Computed values

formula	space group	case	functional	result
HfTaSe₄ (hafnium tantalum selenide)	-	2D form, in-plane ε_xx = ε_yy = -2%	WC	density of states within about 0.2 eV of the Fermi level 0.345 states/eV per atom
ordered CdSe₀.₅Te₀.₅	P3m1	+1.6% (0001) biaxial strain	DFT-PBEsol	strain normal to the (0001) plane -1.339 %
Cu₂TaNbO₆ (copper tantalum niobium oxide)	R3	-	DFT (r2SCAN)	computed band gap 0.67 eV
intermetallic NiCuSn₂	P3̄m1	fixed AuCuSn₂ cell	DFT-PBEsol	computed band gap 0.00 eV